Computed values

molybdenum disilicide/silicon(100), with interfacial Pt | r2SCAN with HSE06 band edges (remark: this method failed its lab check) | ΦBn: 0.57 eV | ΦBp: 0.55 eV
tetragonal zinc tin antimonide (100)/tetragonal calcium peroxide (001) interface | r2SCAN+rVV10 with HSE06 band edges | hole barrier from ZnSnSb2 into CaO2: 0.99 eV | electron barrier from CaO2 into ZnSnSb2: -3.76 eV
tetragonal cadmium germanium arsenide (101)/tetragonal silver indium selenide (101) interface, coincidence cell 2 | r2SCAN+rVV10 (remark: this method missed its lab check) | hole barrier from CdGeAs2 into AgInSe2: 0.69 eV | electron barrier from AgInSe2 into CdGeAs2: 0.46 eV
film of tetragonal barium titanate (100) on cubic LiAlGe(110) | r2SCAN+rVV10 | ideal work of separation (W_sep): 1.22 J m-2 | shortest interatomic distance across the interface: 1.89 Å | interface dipole (ID): -0.12 eV